First-principles data

The reaction Zn-O-H* + TiCl4 → Zn-O-TiCl3* + HCl (next cycle's ligand exchange; following O-H* + ZnMe2 → O-ZnMe* + CH4 and then O-ZnMe* + H2O → O-Zn(OH)* + CH4; the grafted Zn is bonded to one O and one OH of the surface) on α-cristobalite SiO2(101) surface with 4.9 single silanol groups/nm² (1.63 nm² supercell) was studied in r2SCAN+rVV10 (remark: not checked against measurements; other bonds change too), where its reaction energy with reactants and products at infinite separation equals -0.44 eV, its energy of reaction with all products still adsorbed, relative to the isolated reactants equals -0.79 eV and its ΔE_des (gaseous product) equals 0.35 eV. Within HSE06, Zn on Si's site next to interstitial Ni in diamond cubic Si (Fd-3m) (charge -1, spin 1/2, about Cs symmetry, nucleus: Si with 4 Si at 2.36 Å, 8.01 Å from the atom with the most spin, mean of 2 alike) is found to have a Voronoi spin population of the atom of 0.010 electrons, a net s-electron spin within the atom's projector augmented-wave sphere of 0.001 electrons and an integrated p spin density inside the atomic PAW sphere of 0.004 electrons.